First-principles data

We ran r2SCAN on TbPd4Cd3 (space group P4/mmm) and found that its E_form is -0.61 eV per atom. When CdZnS2Cl (space group P-3m1) is calculated with rev-vdW-DF2, the net spin moment is 0.00 μB/atom. We ran HSE06 on Ag3PO4 (space group Ccc2) and found that its computed lowest direct bandgap is 1.98 eV. When Na2AgBi (space group Cmme) is calculated with r2SCAN+rVV10, the density is 5.45 g cm⁻³ and the cohesive energy of the solid is 2.27 eV per atom. When Cu2RbF5 (space group Pmc2_1) is calculated with r2SCAN, the net spin moment is 0.00 μB/atom. When ordered Ba1.5Ca0.5SiO4 (space group P-3m1) is calculated with r2SCAN, the net spin moment is 0.00 μB/atom. When VOF (space group Pnma) is calculated with r2SCAN, the net spin moment is 0.67 μB/atom. We ran PBE on CuMnP (space group P-62m) and found that its largest atom-resolved magnetic moment is 3.17 μB, its net magnetization is 0.00 T, its magnitude of the spin polarization at the Fermi level is 0.0 % and its energy of the lowest non-ferromagnetic order relative to the ferromagnetic state is -139 meV per magnetic atom.